Task: estimate the HSE06 result for an N dangling bond (backed by two Si) with Se in place of the N near the interface of SiO2 on Si3N4 (at a depth of 4.4 Å in amorphous Si₃N₄ from interface 1) (remark: one site in one model).
Answer: net spin magnetic moment in charge state +2 0.00 Bohr magnetons, Se–N bond length, the shortest bond of the Se atom, in charge state +2 2.032 Å and IAO charge of the Se atom, charge state +2 0.03 e

Q: What does HSE06 give for substitutional Zn on an Al site near the amorphous Al₂O₃/amorphous In₃GaZn₂O₈ interface (site in the amorphous Al₂O₃ film, 0.3 Å off interface 1, CN = 4 (O)) (remark: one site in one model)?
A: The net spin magnetic moment in charge state 0 is 1 Bohr magnetons, the Zn–O bond length, the shortest bond of the Zn atom, in charge state 0 is 1.902 Å, the IAO charge of the Zn atom, charge state 0 is 1.56 e and the largest Hirshfeld atomic magnetic moment, on O, in charge state 0 is 0.64 Bohr magnetons.

Task: estimate the HSE06 result for a vacant Ge site near the boundary between SiO₂ and a Ge(001) substrate (0.8 Å into the Ge from interface 1, at a site bonded to 2 Ge + 2 O) (remark: one site in one model).
Answer: net spin magnetic moment in charge state +1 1 Bohr magnetons, smallest O-Ge spacing across the vacancy for defect charge +1 1.85 Å and largest Hirshfeld atomic magnetic moment, on Ge, in charge state +1 0.41 Bohr magnetons

Task: estimate the HSE06 result for a Ga vacancy near the interface of SiO₂ on the polar faces of GaN (6.0 Å into GaN from interface 1, Ga-face GaN (0001) / SiO₂, 4-fold N coordination) (remark: one site in one model; the defect moves or rebonds away from this site).
Answer: net spin magnetic moment in charge state +4 1 Bohr magnetons, d_min(N–N) across the vacancy, q = +4 1.42 Å and largest Hirshfeld atomic magnetic moment, on N, in charge state +4 0.42 Bohr magnetons

Task: estimate the HSE06 result for a regular Al atom (as a self-trapping site) near the interface of amorphous Al2O3 on amorphous InGa3Zn2O8 (site in the amorphous Al₂O₃ film, 1.9 Å off interface 2, CN = 4 (O)) (remark: one site in one model).
Answer: net spin magnetic moment in charge state 0 0.00 Bohr magnetons

Task: estimate the r2SCAN result for an isolated W atom dissolved in a-SiOₓ of composition x = 1.5 (charge state q = +2, lowest-energy site per supercell, averaged over supercells) (remark: the glass is a bond-switching model).
Answer: net spin magnetization 2 Bohr magnetons

Q: What does HSE06+D3(BJ) give for an O vacancy near the a-Al₂O₃/SnO(001) interface (7.6 Å inside the SnO layer from interface no. 2, 4-fold Sn coordination) (remark: one site in one model)?
A: The net spin magnetic moment in charge state 0 is 0.00 Bohr magnetons and the d_min(Sn–Sn) across the vacancy, q = 0 is 3.33 Å.

Task: estimate the HSE06 result for Ga on As's site near the interface of Al2O3 on In0.5Ga0.5As(110) (5.1 Å into the In0.5Ga0.5As from interface 1, the upper (110) face of In0.5Ga0.5As against Al2O3, at a site bonded to 2 Ga + 2 In) (remark: one site in one model).
Answer: net spin magnetic moment in charge state +2 0.00 Bohr magnetons, nearest-neighbor distance of the Ga atom, to Ga, charge state +2 2.468 Å and IAO charge of the Ga atom, charge state +2 0.09 e

Task: estimate the HSE06 result for V_Ga close to the coherent Al₀.₅Ga₀.₅N/GaN(0001) heterointerface, Al₀.₅Ga₀.₅N strained to GaN (3.6 Å into GaN from interface 1, Ga-face GaN (0001) / Al₀.₅Ga₀.₅N, 4-fold N coordination) (remark: one site in one model; the defect moves or rebonds away from this site).
Answer: net spin magnetic moment in charge state +4 1 Bohr magnetons, d_min(N–N) across the vacancy, q = +4 1.43 Å and largest Hirshfeld atomic magnetic moment, on N, in charge state +4 0.41 Bohr magnetons

Q: What does HSE06 give for a Ga vacancy near the interface of pseudomorphic Al0.25Ga0.75N on GaN(0001) (3.5 Å into the Al0.25Ga0.75N from interface 2, the N face, (000-1), of GaN against Al0.25Ga0.75N, at a site bonded to 4 N) (remark: one site in one model)?
A: The net spin magnetic moment in charge state -2 is 1 Bohr magnetons, the d_min(N–N) across the vacancy, q = -2 is 3.50 Å and the largest Hirshfeld atomic magnetic moment, on N, in charge state -2 is 0.74 Bohr magnetons.

Task: estimate the HSE06 result for defect complex of C_O and H near the interface of amorphous HfO₂ on amorphous InGaZn₄O₇ (at a depth of 0.2 Å in amorphous HfO₂ from interface 1) (remark: one site in one model; its depth differs with its charge).
Answer: net spin magnetic moment in charge state -1 0.00 Bohr magnetons

Task: estimate the HSE06 result for a Si dangling bond (backed by two Si and one O) with added F near the interface of HfO2/SiO2 on Si(001) (model 2) (0.6 Å inside the Si from interface 1, where its top (001) surface meets SiO₂) (remark: one site in one model).
Answer: net spin magnetic moment in charge state 0 0.00 Bohr magnetons, F–Si bond length, the shortest bond of the F atom, in charge state 0 1.600 Å and IAO charge of the F atom, charge state 0 -0.54 e

Q: What does HSE06 give for interstitial O near the interface of SiO2 on 4H-SiC(11-20) (1.7 Å into the 4H-SiC from interface 2, bonded to 3 Si at charge +2, bonded to 1 C + 1 Si at charge -2) (remark: one site in one model)?
A: The net spin magnetic moment in charge state 0 is 0.00 Bohr magnetons, the O–C bond length, the shortest bond of the O atom, in charge state 0 is 1.412 Å and the IAO charge of the O atom, charge state 0 is -0.64 e.

Q: What does HSE06 give for an O vacancy with added NH near the interface of SiO2 on Si(001) (model 2) (0.2 Å into the amorphous SiO2 from interface 1) (remark: one site in one model; the passivant doesn't stay bonded at the defect)?
A: The net spin magnetic moment in charge state -1 is 1 Bohr magnetons and the largest Hirshfeld atomic magnetic moment, on Si, in charge state -1 is 0.51 Bohr magnetons.

Q: What does HSE06 give for hydrogen at an interstitial site near the junction of monoclinic-phase HfO₂(001) and amorphous SiO₂ (0.2 Å from interface 2 in a-SiO₂, bonded to 1 O for q = +2 and to 1 Hf + 1 Si for q = -1) (remark: one site in one model)?
A: The net spin magnetic moment in charge state +1 is 0.00 Bohr magnetons, the H–O bond length, the shortest bond of the H atom, in charge state +1 is 1.030 Å and the IAO charge of the H atom, charge state +1 is 0.37 e.

Task: estimate the HSE06 result for substitutional Ga on an Hf site near the amorphous HfO₂/amorphous InGaZnO₄ interface (site in the amorphous HfO₂ film, 2.0 Å off interface 2, CN = 6 (O)) (remark: one site in one model).
Answer: net spin magnetic moment in charge state -1 0.00 Bohr magnetons, Ga–O bond length, the shortest bond of the Ga atom, in charge state -1 1.822 Å and IAO charge of the Ga atom, charge state -1 1.04 e

Task: estimate the HSE06 result for O-deficient site (V_O) with added S close to the a-SiO₂/a-InGaZnO₄ interface (at a depth of 1.3 Å in amorphous InGaZnO₄ from interface 1) (remark: one site in one model; the passivant doesn't stay bonded at the defect; its depth differs with its charge).
Answer: net spin magnetic moment in charge state +6 0.00 Bohr magnetons, S–O bond length, the shortest bond of the S atom, in charge state +6 1.507 Å and IAO charge of the S atom, charge state +6 1.77 e

Q: What does HSE06 give for interstitial H near the interface of Al2O3 on Si(001) (3.7 Å into the Si from interface 1, the upper (001) face of Si against Al2O3, bonded to 2 Si at charge +1, bonded to 1 Si at charge -1) (remark: one site in one model)?
A: The net spin magnetic moment in charge state 0 is 1 Bohr magnetons, the H–Si bond length, the shortest bond of the H atom, in charge state 0 is 1.608 Å, the IAO charge of the H atom, charge state 0 is -0.10 e and the largest Hirshfeld atomic magnetic moment, on Si, in charge state 0 is 0.25 Bohr magnetons.

Task: estimate the rev-vdW-DF2 on r2SCAN+rVV10 geometries result for one Se atom on free-standing graphene with a divacancy whose 4 rim atoms are replaced by N (where it lands) (remark: the spin state depends on the k-mesh).
Answer: total magnetic moment μ_tot (spin contribution) 0.67 Bohr magnetons

Task: estimate the HSE06 result for an adatom of Mg on free-standing monolayer 2H-MoTe2 (remark: such sites, shapes and spins missed their lab check).
Answer: total spin magnetization for charge state +1 1 Bohr magnetons, distance from Mg to the nearest Te atom, charge state q = +1 2.96 Å, perpendicular height of the Mg atom above the sheet's outermost atomic plane for q = +1 2.10 Å, net Bader charge of Mg in the +1 charge state 0.99 e, total spin magnetization for charge state 0 0.0 Bohr magnetons and distance from Mg to the nearest Te atom, charge state q = 0 3.46 Å

Task: estimate the HSE06 result for an N dangling bond backed by three Ga, with the N replaced by Se, near the Si₃N₄/polar GaN interfaces (1.0 Å deep in GaN, interface 2, N-face (0001̄) GaN/Si₃N₄) (remark: one site in one model).
Answer: net spin magnetic moment in charge state +1 1 Bohr magnetons, Se–Ga bond length, the shortest bond of the Se atom, in charge state +1 2.316 Å, IAO charge of the Se atom, charge state +1 0.02 e and largest Hirshfeld atomic magnetic moment, on N, in charge state +1 0.55 Bohr magnetons

Q: What does HSE06-D3(BJ) on r2SCAN+rVV10 geometries give for a free-standing 1H-WS₂ monolayer with one top-face S monovacancy and a single N atom on the sheet (activated complex for permeation) (remark: a lower path may be missing)?
A: The total magnetic moment μ_tot (spin contribution) is 1 Bohr magnetons, the largest counter-aligned local moment, magnitude within its PAW sphere is 0.09 Bohr magnetons, the largest local magnetic moment (magnitude, within the PAW sphere) is 0.52 Bohr magnetons and the calculated occupied–unoccupied gap at the Brillouin-zone centre (80-atom periodic sheet) is 1.05 eV.

Q: What does HSE06 give for defect complex of C_O and F near the interface of amorphous Al₂O₃ on amorphous InGaZnO₄ (at a depth of 6.3 Å in amorphous InGaZnO₄ from interface 2) (remark: one site in one model; its depth differs with its charge)?
A: The net spin magnetic moment in charge state +5 is 0.00 Bohr magnetons.

Q: What does HSE06 give for interstitial H near the interface of SiO2 on relaxed Si0.25Ge0.75(001) (distance to interface 2 = 1.5 Å, in a-SiO₂, CN(O) = 1 at q = +1, CN(Si) = 1 at q = -1) (remark: one site in one model)?
A: The net spin magnetic moment in charge state +1 is 0.00 Bohr magnetons, the H–O bond length, the shortest bond of the H atom, in charge state +1 is 0.982 Å and the IAO charge of the H atom, charge state +1 is 0.42 e.